First-principles data

Crystal, Space group, Method, Result
Ba2Sb, "Fm-3m, No. 225", rSCAN, calculated Eg 0.0 eV
Zr3As2O3, "Cmcm, No. 63", r2SCAN+D3(BJ)-ATM, average volume per atom 18 Å3/atom